Computed values

| compound | space group | system | theory | remark | result | measured |
|---|---|---|---|---|---|---|
| tetragonal Cu2 Ga3 Mg1(110) slab | P4mm | - | r²SCAN | - | surface energy 0.9 J/m2 | - |
| AgHg2GaSe4 | I-42m | - | r2SCAN+rVV10 | - | formation energy -0.4 eV/atom | - |
| triclinic Ge4 O10 Sn1 | P-1 | - | HSE | - | theoretical band gap 3.5 eV | - |
| orthorhombic Pd1 Rb2 Se2 | Immm | - | r²SCAN | - | shear modulus 14 GPa; Young's modulus 37 GPa | - |
| trigonal Ga1 Ge1 O3 | P-31m | - | a fit to the RPA's screening (on r2SCAN's bands) | - | inverse range of the screening 1.37 Å⁻¹ | - |
| orthorhombic Ba1 Ca1 Sn1 | Pnma | - | r²SCAN | - | density 4.30 g/cm³; energy above competing phases -58 meV/atom; cohesive energy 3.27 eV/atom | - |
| hexagonal Al3 Ta4 | P6/mmm | - | r²SCAN | - | density 11.56 g/cm³; energy above competing phases 60 meV/atom; cohesive energy 6.31 eV/atom; states at Fermi level 0.68 per eV per atom | - |
| Ca5Ge3O11 | P-1 | (011) surface | r²SCAN | - | surface energy 0.8 J/m2 | - |
| cubic zinc(II) oxide | F-43m | - | HSE | - | theoretical least direct gap 2.40 eV | band gap = 3.27 eV (zinc blende) |
| NiWO4 | P2/c | - | r2SCAN+U | - | lowest optical vibration at Γ 99 cm⁻¹ | - |
| rhombohedral C2 Nb1 Sc1 | R-3m | - | r²SCAN | - | formation energy -0.7 eV/atom | - |
| orthorhombic Ba2 In1 Se5 Y1(113) slab | Cmc2₁ | - | r²SCAN | may be polar | surface energy 0.5 J/m2 | - |
| La2NiRuO6 | P21/c | - | r2SCAN+U | - | theoretical least direct gap 0.43 eV | - |
| rhombohedral Hg3 In2 Se6(10-11) slab | R3 | - | r2SCAN+rVV10 | - | surface energy 0.5 J/m2 | - |
| tetragonal Ag1 Ga1 S4 Zn2 | I-42m | - | HSE06+D3 | - | formation energy -0.8 eV/atom | - |
| TlSe-type InGaTe₂(310) slab | - | - | RPBE | - | surface energy 0.1 J/m2 | - |
| Ag2CdGeTe4 | I-4 | - | the study of doping limits (r2SCAN+rVV10, against HSE06's band edges) | - | n-type doping limit below the conduction-band bottom 0.36 eV; p-type doping limit above the valence-band top 0.07 eV; lower doping limit 0.07 eV | - |
| Hg3TeS2 | Cc | - | r2SCAN+rVV10 | - | volume 28 Å³/atom | - |
| Ir8As23S | Pm | - | r²SCAN | - | bulk modulus 141 GPa | - |
| monoclinic Cu2 Sn2 Sr1 | C2/m | - | r²SCAN | - | density 6.72 g/cm³; energy above competing phases -2 meV/atom; cohesive energy 3.60 eV/atom; states at Fermi level 0.37 per eV per atom | - |
| triclinic copper(II) metavanadate(101) slab | P-1 | - | r2SCAN+U | - | adsorption energy of H on an anion -0.71 eV | - |
| rhombohedral Ga2 O5 Zn2 | R3m | - | r²SCAN | - | formation energy -1.8 eV/atom | - |
| orthorhombic scandium orthovanadate | Cmcm | - | r2SCAN+U | - | formation energy -3.1 eV/atom | - |
| orthorhombic Hg1 Rb2 Te2 | Ibam | - | optB86b-vdW | - | net magnetic moment 0.0 μB/atom | - |